formula & symmetry & system & method & result \\
\hline
orthorhombic MgPSbSn & I2_12_12_1 & - & HSE06 & E_f -0.25 eV atom⁻¹ \\
TaSbRh6 & P4/mmm & -3.6% uniaxial strain along [110], other dimensions held & HSE06 & D(E) averaged from about 0.2 eV below to about 0.2 eV above E_F 0.395 states/eV per atom; energy difference ΔE with respect to the unstrained lattice 32.00 meV/atom; uniaxial stress (tension positive) -20.92 GPa \\
monoclinic CrFeO6Sr4 & C2/m & +1.6% strain along the [001] axis, no transverse cell relaxation & r²SCAN & average nearest-neighbor distance 2.170 angstrom; shortest Sr–X distance (X in the first shell) 2.512 angstrom; maximum distance from Sr to its first-shell neighbors 2.680 angstrom \\
LaMgGa & P63/mmc & - & r²SCAN & E_f -0.48 eV atom⁻¹ \\